Simulation summary

| formula | symmetry | system | functional | remark | result |
|---|---|---|---|---|---|
| Cd5S2Se2Te | I-4m2 | under uniaxial strain of -4.5% in the [001] direction | PBEsol | - | a-axis length 4.382 Å; c-axis length 28.68 Å; theoretical density 5.498 g/cm³; avg. NN distance rNN 2.599 Å; minimum first-shell coordination distance d_min of Se 2.629 Å; maximum distance from Se to its first-shell neighbors 2.633 Å |
| PtPdTe4 | C2/m | (001) in-plane biaxial strain of -0.8% | PET-MAD-S 1.6 (machine-learned potential) | - | V/N 25.7 Å³ per atom |
| HfZrV2O8 | C222 | - | PBEsol | doubtful | electronic DOS in a window of about ±0.4 eV centered on the Fermi energy 0.435 states/eV per atom; spin polarisation near the Fermi level 91.56 % |
| α-cristobalite silicon dioxide | - | - | WC | - | relative total energy (I-42d phase taken as zero) -1.88 meV per atom |